First-principles data

At the HSE06 (relaxed in HSE06) level, substitutional N at the O site in low-density amorphous InGaZnO4 (ρ = 4.75 g/cm³) (O site originally coordinated by two Ga at 1.83 and 1.85 Å and one Zn at 1.90 Å) (remark: a learned potential made the glass; not checked against measurements, and a related check on crystals missed; one site in one model) shows a transition level below conduction band (0/-1) of 0.37 eV and a transition level above valence band (0/-1) of 2.27 eV.